First-principles data

When a Mg dopant on a Cu site (Mg_Cu) in YCu₃Se₃ (space group R-3) (1 in 12) is calculated with r²SCAN (remark: doubtful: the moment doesn't fit the electron count, so bands are partly filled on this k-mesh), the net spin magnetisation per cell is 0.594 Bohr magnetons and the maximum spin magnetic moment on a single atom is 0.090 Bohr magnetons.
When a Ta dopant on a Zn site (Ta_Zn) in chalcopyrite zinc germanium arsenide (1 in 8) is calculated with r²SCANh (remark: doubtful: the k-mesh, or the interpolation on it, may be too coarse), the net spin magnetisation per cell is 1 Bohr magnetons and the maximum spin magnetic moment on a single atom is 0.583 Bohr magnetons.
We ran r²SCAN on neutral La on the Ba site (La_Ba) in Ba₂LaRuO₆ (space group R-3) (30-atom cell) (remark: not the ground state) and found that its net spin magnetisation per cell is 8 Bohr magnetons and its maximum spin magnetic moment on a single atom is 1.716 Bohr magnetons.
We ran GGA-PBEsol on Si substituting for P in a sheet of P2WO8 (1 in 6) (remark: doubtful: the cell isn't fully relaxed) and found that its net spin magnetisation per cell is 1 Bohr magnetons and its maximum spin magnetic moment on a single atom is 0.529 Bohr magnetons.
We ran HSE on a Bi dopant on a Ni site (Bi_Ni) (6-fold site) in Ni₂Mo₃O₈ (space group P6₃mc) (1 in 4) and found that its net spin magnetisation per cell is 5 Bohr magnetons.
We ran r²SCAN+rVV10 on an Al dopant on a Fe site (Al_Fe) in Na₂FeSe₂ (space group Ibam) (1 in 6) (remark: not the ground state) and found that its net spin magnetisation per cell is 19 Bohr magnetons and its maximum spin magnetic moment on a single atom is 3.369 Bohr magnetons.
We ran GGA-PBEsol on a neutral Na monovacancy (V_Na) in K₃NaZn₂Sn₂ (space group Pm) (32-atom cell) (remark: doubtful) and found that its net spin magnetisation per cell is 0.498 Bohr magnetons and its maximum spin magnetic moment on a single atom is 0.033 Bohr magnetons.
We ran HSE on a neutral O interstitial in TaCrP (space group P31m) (27-atom cell) (remark: doubtful: the run may have ended in a false, metastable or unconverged electronic or spin state) and found that its net spin magnetisation per cell is 0.475 Bohr magnetons and its maximum spin magnetic moment on a single atom is 1.161 Bohr magnetons.
When a neutral native F interstitial (Fᵢ) in RuGaF₆ (space group R-3) (32-atom cell) is calculated with HLE16, the net spin magnetisation per cell is 5 Bohr magnetons and the maximum spin magnetic moment on a single atom is 1.533 Bohr magnetons.
When a N dopant on an O site (N_O) (5-fold site) in gadolinium aluminate (space group Imma) (1 in 24) is calculated with Hartree-Fock, the net spin magnetisation per cell is 57 Bohr magnetons and the maximum spin magnetic moment on a single atom is 7.050 Bohr magnetons.
We ran PBEsol+SOC on a P dopant on an O site (P_O) in anticotunnite lithium oxide (1 in 16) and found that its net spin magnetisation per cell is 0.998 Bohr magnetons, its maximum spin magnetic moment on a single atom is 0.298 Bohr magnetons and its max. abs. orbital moment on a single atom is 0.000 Bohr magnetons.
When a Zn dopant on an In site (Zn_In) in pyrochlore indium disilicate (1 in 8) is calculated with GGA-PBEsol, the net spin magnetisation per cell is 1 Bohr magnetons and the maximum spin magnetic moment on a single atom is 0.084 Bohr magnetons.
We ran r²SCAN on a vanadium dopant on a Zr site in a sheet of Hf₃Zr₂Se₁₀ (1 in 4) (remark: doubtful: the moment doesn't fit the electron count, so bands are partly filled on this k-mesh) and found that its net spin magnetisation per cell is 1.694 Bohr magnetons and its maximum spin magnetic moment on a single atom is 1.845 Bohr magnetons.
When a neutral Si monovacancy (V_Si) (site 4 of 6) in SnSi₆ (space group C2/m) (42-atom cell) is calculated with HSE (remark: doubtful), the net spin magnetisation per cell is 0.000 Bohr magnetons.
We ran r²SCAN on a Mg dopant on an Al site (Mg_Al) in aluminum niobate (space group P2/c) (1 in 8) and found that its net spin magnetisation per cell is 0.999 Bohr magnetons and its maximum spin magnetic moment on a single atom is 0.062 Bohr magnetons.
When a Mo dopant on a Zn site (Mo_Zn) in stannite copper zinc germanium sulfide (1 in 5) is calculated with GGA-PBEsol (remark: doubtful: the moment doesn't fit the electron count, so bands are partly filled on this k-mesh), the net spin magnetisation per cell is 1.274 Bohr magnetons and the maximum spin magnetic moment on a single atom is 0.624 Bohr magnetons.